We ran HSE06 on a sheet of WTiSeS3 (remark: doubtful: it includes the strain energy of another functional's geometry) and found that its ΔE$_{f}$ is -0.94 eV/atom.
We ran PET-MAD-S 1.6 (machine-learned potential) on intermetallic ZrTiIr (No. 74) and found that its ΔE$_{f}$ is -0.76 eV/atom.
We ran PET-OMAD-S (machine-learned potential) on Pt5Zn3 (Pbam) and found that its ΔE$_{f}$ is -0.44 eV/atom.
When Pb$_{2}$SnZn$_{2}$Se$_{5}$ (lead tin zinc selenide) (No. 107) is calculated with PET-OMat-S (machine-learned potential), the ΔE$_{f}$ is -0.39 eV/atom.